| Crystal | System | Theory | Remark | Shortest bond length Si-Si [Å] | Longest bond length Si-Si [Å] | Bond length Si-Cl (to the adsorbate) [Å] |
|---|---|---|---|---|---|---|
| clean Si(100)-p(2×2) with buckled dimers | surface Si atom (bonded to 3 Si, and to Cl of the adsorbate; 0.3 Å below the adsorbate-free surface's top heavy atom) beside reacted BCl3 (split into BCl2 (on Si) and Cl (on Si)), surface coverage 0.85 nm⁻² | r²SCAN+rVV10 | other products may be lower | 2.36 | 2.42 | 2.08 |